DFT results

At the HSE level, substitutional B on the Si site paired with antisite C on the Si sublattice in 4H-SiC (P6₃mc) (4H polytype, charge 0, spin 1/2, on the quasi-cubic site of Si and the quasi-cubic site of Si, about C1 symmetry, nucleus: Si with 4 C at 1.87 to 1.90 Å, 1.9 Å from the atom with the most spin) shows a Voronoi atomic spin population ρ of 0.006 electrons, a s-projected spin magnetization within the atom's PAW sphere of -0.004 electrons, a p contribution to the site's PAW-sphere spin magnetisation of -0.009 electrons and a d-orbital spin population in the atom's PAW sphere of 0.010 electrons.

According to DD-PBE0 on HSE06 geometries, La on Hf's site next to Ta on Hf's site in HfO2 (Pca21) (charge -3, spin 1/2, about C1 symmetry, nucleus: Hf with 7 O at 2.07 to 2.50 Å, 3.05 Å from the atom with the most spin) (remark: the electron may be partly the host's own) has a Voronoi atomic spin population ρ of 0.099 electrons.